First-principles data

Compound, Symmetry, Case, Functional, Result
YScIrO₆, P3̄1c, -, HSE06, calculated least direct gap 1.79 eV
C₆H₁₄O₅, P2₁, -, r²SCAN+rVV10, hole mass (along b) 6.1 m_e; hole mass (along a) 10 m_e
BaSrSnSe4, Ama2, 119Sn Mössbauer spectrum, r²SCAN+rVV10, isomer shift against CaSnO3 or SnO2 (Sn) 1.52 mm/s; quadrupole splitting (Sn) -0.27 mm/s; field gradient Vzz (Sn) 3.02 ×10²¹ V/m²; field gradient's asymmetry (Sn) 0.71
Na₃Sc(BO₃)₂, P2₁/c, -, r2SCAN, elastic constant (C46) 24.2 GPa
Eu(NH₃)₂(BH₄)₂, Pbcn, -, r²SCAN+rVV10 shifted to the HSE06 gap, onset of direct absorption at 1 per μm 3.80 eV; calculated onset above band gap 0.36 eV; onset of direct absorption at 10 per μm 4.05 eV; direct absorption at 589 nm 0.00 per μm; efficiency of an ideal solar cell 0.5 μm thick by direct absorption 0.6 %
CaSn5, P6/mmm, -, r2SCAN, states at Fermi level with spin-orbit coupling 0.44 per eV per atom
Ni₂MnPtO₈, P2/m, -, HSE06, sizes of the largest moments within atomic spheres (Mn) 2.72 μB; sizes of the largest moments within atomic spheres (Ni) 0.84 μB; sizes of the largest moments within atomic spheres (Pt) 0.28 μB; sizes of the largest moments within atomic spheres (O) 0.26 μB
LaCuSiN, P4/nmm, -, r2SCAN, interband ε2 (3 eV) 9.3; interband ε2 (5 eV) 7.1
Eu6TaO12, R-3, -, HSE06, calculated gap of one spin 6.23 eV
KInNbCl₆, P3̄1c, -, r²SCAN+rVV10, electron mass (in the ab plane) 4.9 m_e; electron mass (along c) 9.7 m_e
HfTe₄Cl₆, P1̄, -, r²SCAN+rVV10, elastic constant (C45) -1.5 GPa; elastic constant (C46) 0.3 GPa; elastic constant (C56) -0.8 GPa
YbMgGa4, P-6m2, -, r2SCAN, nearest neighbours (Ga–Ga) 2.59 Å; nearest neighbours (Mg–Ga) 2.86 Å; nearest neighbours (Yb–Ga) 2.91 Å
ZrTi₃C₂Se₂, P3m1, -, r2SCAN, elastic constant (C11) 311 GPa; elastic constant (C12) 84.5 GPa; elastic constant (C13) 95.2 GPa; elastic constant (C33) 330 GPa; elastic constant (C44) 136 GPa; elastic constant (C14) -5.2 GPa
Ag₂Cr₂SnS₆, C2/m, -, r2SCAN, energy above hull 41 meV/atom; cohesive energy 3.72 eV/atom; density 4.26 g/cm³; formation energy with spin-orbit coupling -0.654 eV/atom
GdAuSe₂, P4̄2₁m, -, r2SCAN, net magnetic moment 0.0 μB per atom
Nb₂VGa₂, P4/mbm, -, r2SCAN, formation energy -0.3 eV per atom
ZrBr₃ (zirconium tribromide), P6₃/mcm, -, r²SCAN+rVV10, mean Bader charge (Zr) 1.85 e; mean Bader charge (Br) -0.62 e
Ag₃Zn₄Ga, P4/mmm, -, r2SCAN, nearest neighbours (Ag–Zn) 2.79 Å; nearest neighbours (Zn–Ga) 2.80 Å
NaBa₄F₁₀, C2/m, -, r2SCAN, nearest neighbours (F–F) 1.96 Å; nearest neighbours (Na–F) 2.20 Å; nearest neighbours (Ba–F) 2.65 Å
ZnGa₅, P4/mmm, -, r2SCAN, volume 17 Å³ per atom
Zr₃Ir₂CuAl₃, P6̄2m, -, r2SCAN, interband ε2 (0.5 eV) 15; interband ε2 (0.75 eV) 36; interband ε2 (1 eV) 41; interband ε2 (1.25 eV) 39; interband ε2 (1.5 eV) 38; interband ε2 (2 eV) 24
Ba₄SrMo₃O₁₂, Immm, -, r²SCAN+U, electron density of states mass 1.3 m_e; effective density of conduction states at 300 K 3.7e+19 per cm³; distance to the next conduction band of its spin 0.12 eV; hole mass 3.8 m_e; hole density of states mass 4.1 m_e; effective density of valence states at 300 K 2.1e+20 per cm³
Ag4MnSe4, I-42m, -, r2SCAN, mean Bader charge (Ag) 0.32 e; mean Bader charge (Mn) 1.05 e; mean Bader charge (Se) -0.58 e
Cs2Te, Pnma, -, r²SCAN+rVV10, hole mass (along a) 0.98 m_e; hole mass (along b) 2.6 m_e; hole mass (along c) 2.6 m_e